Formula & System & Method & Remark & Mean ICOHP per intact N–Ga back bond in the modified surface, surface N carrying 1 added H [eV] \\
\hline
(0001) surface of GaN, three quarters of its topmost gallium atoms capped by OH and the remainder by H$_2$O, following adsorption of 3.8 HCl per square nanometer & surface unit cell of 1.05 nm² & r2SCAN+rVV10 & a rebuilt layer, which a real surface needn't reach; from a provisional projection; the polar slab has an unscreened field; the starting surface has a lower form & -5.63 \\